Computed values

formula & system & method & remark & Bader charge on the attacked Hf atom [e] & q$_{Bader}$(leaving O) [e] & Bader effective charge of the S atom originating from the molecule [e] & net atomic charge of the transferred H from Bader analysis [e] \\
\hline
non-crystalline HfSiO$_4$ & reaction Hf-O + H2S → Hf-SH + H-O of one molecule with one Hf-O bond, at a single Hf–O bond (length 1.97 Å) picked for a low-lying product, the Hf attacked having 6 O bonded and the O leaving having 2 Hf, angled 107° to the bond, product structure & r²SCAN+rVV10 & a learned potential made the glass; other bonds change too; the attacked bond doesn't fully break & 2.66 & -1.32 & -0.60 & 0.67 \\